Calculated properties

Calculations on TaHfN$_{2}$ in P6$_{3}$/mmc, #194 with optPBE-vdW yield a volume per atom of 11.3 Å3/atom.
With HSE06, we obtain for YBa in Pmmn, #59 (remark: doubtful: it includes the strain energy of another functional's geometry) a ΔH$_{f}$ of 0.32 eV atom⁻¹.